Simulation summary

crystal; space group; case; functional; remark; isotropic ²⁷Al HFCC [MHz]; ²⁷Al anisotropic hyperfine constant b (A∥ = a + 2b) [MHz]
wurtzite AlN; -; Y substituting for Al next to a native N interstitial, charge +1, spin 1, about C1 symmetry, nucleus: Al with 4 N at 1.84 to 1.88 Å, 2.75 Å from the atom with the most spin; DD-PBE0 on HSE06 geometries; the isotropic part lacks core polarization; 29.2; 5.25
alpha-Al2O3; R-3c, no. 167; La substituting for Al next to an O vacancy, charge -1, spin 1/2, about C1 symmetry, nucleus: Al with 5 O at 1.87 to 2.06 Å, 2.96 Å from the atom with the most spin; r2SCAN on HSE06 geometries; the isotropic part lacks core polarization; -56.7; 1.93
beta-SiC; -; Al substituting for Si next to Al substituting for Si, 3C polytype, charge -1, spin 1/2, about C2v symmetry, nucleus: Al with 4 C at 1.96 to 2.01 Å, part of the defect, 2.01 Å from the atom with the most spin, mean of 2 alike; HSE06; the isotropic part lacks core polarization; -30.2; 9.52
hexagonal La2O3; P-3m1; Al on La's site next to Al on La's site, charge +1, spin 1/2, about C1 symmetry, nucleus: Al with 4 O at 1.77 to 1.85 Å and 1 Al at 2.65 Å, part of the defect, 3.35 Å from the atom with the most spin; PBEsol on HSE06 geometries; the isotropic part lacks core polarization; -1.97; 0.41